According to r²SCAN, Ru2PtAl3 (space group #65) (pressure: 1.5 GPa) has a longest Al–X distance (X = first-shell neighbor) of 3.056 Å and a dilatation ΔV/V of -0.670 %.

At the HSE06 level, BaSrAl2Ga2O8 (space group #147) (remark: doubtful: it includes the strain energy of another functional's geometry) shows an energy relative to the composition-weighted average of BaSrAl4O8 and BaSrGa4O8 in their P-31m forms of 0.148 meV/atom.

At the HISS+SOC level, Cd3HgSTe3 (space group P3m1) shows a volume of 32.1 Å^3/atom.

At the PET-OMat-S (machine-learned potential) level, NbPtGa (space group #216) shows a volume of 18.7 Å^3/atom.

According to r²SCAN, PtLiAgSb (space group #216) has a calculated electronic band gap of 0.00 eV.

At the PBEsol level, PbBiO2F (space group #11) (remark: doubtful) shows a harmonic average of the effective mass of holes over crystal directions of 2.019 m_e.

According to HSE06, In2Hf2O7 (space group #12) (with the lattice vectors of Sc2Hf2O7) has a calculated electronic band gap of 4.48 eV.

At the PBEsol level, Rb2KCl3 (space group #164) shows a formation energy of -1.98 eV/atom.

At the HSE06 level, NaCaBi (space group #216) (remark: doubtful: it includes the strain energy of another functional's geometry) shows a formation energy of -0.76 eV/atom.

At the HSE06 level, CsKBr2 (space group #166) shows a calculated electronic band gap of 5.44 eV.

According to r2SCAN+SOC, W3TiC4 (space group #38) has a volume of 10.5 Å^3/atom.

According to B3PW91, NaCa2SbO (space group #123) has a calculated electronic band gap of 1.83 eV.

At the SevenNet-0 (machine-learned potential) level, Mg3ZnO2S2 (space group #25) (remark: doubtful: the cell and its end members may not have kept one structure) shows an energy relative to the composition-weighted average of Mg2OS and Zn2OS in their Pmmn forms of -35.43 meV/atom.

According to WC, LaOsSi3 (space group #107) has an electronic DOS in a window of about ±0.2 eV centered on the Fermi energy of 0.371 states/eV per atom.

At the HSE06 level, Ti3Zn2Al (space group #65) shows a lowest zone-centre optic mode frequency (negative when imaginary) of 134.8 1/cm.

According to TASK, CoPdAg2In (space group #156) (+2.4% (0001) biaxial strain) has an electronic DOS in a window of about ±0.2 eV centered on the Fermi energy of 0.482 states/eV per atom, a DOS spin polarization near EF of -32.24 % and a max. atomic spin moment ms of 2.218 Bohr magnetons.

At the PBEsol+D3 level, In2PAs (space group #160) (+1% (0001) biaxial strain) shows an energy difference ΔE with respect to the unstrained lattice of 2.092 meV/atom and an avg. in-plane stress (+ = tension) of 1.213 GPa.

According to HSE06, RbBrF2 (space group P63/mmc) (-2% biaxial strain in the (0001) plane) has a calculated minimum direct band gap of 4.526 eV, an energy difference ΔE with respect to the unstrained lattice of 1.259 meV/atom and an avg. in-plane stress (+ = tension) of -0.370 GPa.

According to PBEsol, RbKAu4P2 (space group #82) has a bulk modulus B of 34 GPa.

According to r2SCAN+D3(BJ), ZrSn2S2Se4 (space group P3m1) (+2.4% uniaxial strain along [0001], other dimensions held) has an energy difference ΔE with respect to the unstrained lattice of 1.209 meV/atom and a uniaxial stress (+ tensile, − compressive) of 0.613 GPa.

According to PBEsol, CdWN2 (space group #186) has a calculated electronic band gap of 0.00 eV.

According to HSE06@PBE, AuBr (space group #141) has a calculated electronic band gap of 2.64 eV.

According to AM05, Cu2InAlS4 (space group I-42m) (-4.5% uniaxial strain along [001]) has a lowest zone-centre optic mode frequency (negative when imaginary) of 67.75 1/cm.

According to PET-OMat-S (machine-learned potential), Ga2Al3As4P (space group #160) (remark: without LO-TO splitting) has a highest phonon wavenumber at q = 0 (without LO–TO splitting) of 424 1/cm.